Calculated properties

1. CsIn(TeO<sub>3</sub>)BrCl [P2<sub>1</sub>/c], temperature: 300: r²SCAN maximum directional lattice thermal conductivity at 300 K from the Boltzmann transport equation with r2SCAN 0.92 W/m·K, direction-averaged phonon thermal conductivity of the isotopically pure crystal at 300 K from the Boltzmann transport equation with r2SCAN 0.56 W/m·K, four-phonon (4ph) share of scattering among the phonons responsible for heat transport at 300 K from the Peierls–Boltzmann equation in r2SCAN 15.1 %, thermal-conductivity-weighted median phonon mean free path at 300 K from r2SCAN BTE calculations 8.4 nm, κ<sub>ph</sub>,a (300 K, r2SCAN BTE) 0.42 W/m·K, r2SCAN lattice thermal conductivity κ<sub>L</sub> in the b direction at 300 K from the phonon Boltzmann equation 0.92 W/m·K
2. Ni<sub>4</sub>Ta<sub>2</sub>O<sub>9</sub> [P-3c1], temperature: 300: r²SCAN (remark: without scattering by spins) maximum directional lattice thermal conductivity at 300 K from the Boltzmann transport equation with r2SCAN 8.08 W/m·K, direction-averaged phonon thermal conductivity of the isotopically pure crystal at 300 K from the Boltzmann transport equation with r2SCAN 8.13 W/m·K, κ<sub>ph</sub>,a (300 K, r2SCAN BTE) 8.08 W/m·K, r2SCAN lattice thermal conductivity κ<sub>L</sub> in the b direction at 300 K from the phonon Boltzmann equation 8.08 W/m·K, c-axis phonon thermal conductivity κ<sub>ph</sub> at T = 300 K (Boltzmann transport equation, r²SCAN meta-GGA) 8.02 W/m·K
3. CuTeSeBr [P2<sub>1</sub>/c], temperature: 300: r2SCAN+rVV10 maximum directional lattice thermal conductivity at 300 K from the Boltzmann transport equation with r2SCAN 1.58 W/m·K, direction-averaged phonon thermal conductivity of the isotopically pure crystal at 300 K from the Boltzmann transport equation with r2SCAN 1.10 W/m·K, four-phonon (4ph) share of scattering among the phonons responsible for heat transport at 300 K from the Peierls–Boltzmann equation in r2SCAN 9.9 %, thermal-conductivity-weighted median phonon mean free path at 300 K from r2SCAN BTE calculations 23.8 nm, κ<sub>ph</sub>,a (300 K, r2SCAN BTE) 1.58 W/m·K, r2SCAN lattice thermal conductivity κ<sub>L</sub> in the b direction at 300 K from the phonon Boltzmann equation 1.12 W/m·K
4. ZnAl<sub>2</sub>SnSb<sub>4</sub> [I-42m], temperature: 300: r²SCAN maximum directional lattice thermal conductivity at 300 K from the Boltzmann transport equation with r2SCAN 21.43 W/m·K, direction-averaged phonon thermal conductivity of the isotopically pure crystal at 300 K from the Boltzmann transport equation with r2SCAN 21.19 W/m·K, four-phonon (4ph) share of scattering among the phonons responsible for heat transport at 300 K from the Peierls–Boltzmann equation in r2SCAN 14.6 %, thermal-conductivity-weighted median phonon mean free path at 300 K from r2SCAN BTE calculations 509.2 nm, κ<sub>ph</sub>,a (300 K, r2SCAN BTE) 21.43 W/m·K, r2SCAN lattice thermal conductivity κ<sub>L</sub> in the b direction at 300 K from the phonon Boltzmann equation 21.43 W/m·K